crystal; case; method; remark; Eb (>0 bound) vs. interstitial H at 5.1 Å in GaN, EF = E_VBM(GaN) [eV]; H trapping energy relative to the H interstitial 5.1 Å into GaN (positive = bound), EF at the gap center of GaN [eV]; binding energy (positive if bound) relative to interstitial H 5.1 Å into the GaN, Fermi level at the CBM of GaN [eV]
C on N's site with added H near the interface of Al2O3 on GaN(0001); interface 1 (Al₂O₃ on Ga-polar GaN(0001)), 4.1 Å into the GaN; HSE06; "one site in one model; not checked against measurements"; 0.24; 1.06; 0.37